First-principles data

gas-phase dissociative electron attachment e⁻ + MoCp2(OMe) → MoCp2⁻ + OCH3; r²SCAN-D4//ωB97X-D3(BJ) (remark: not checked against measurements); 0 K thermochemical limit for the reaction: 2.16 eV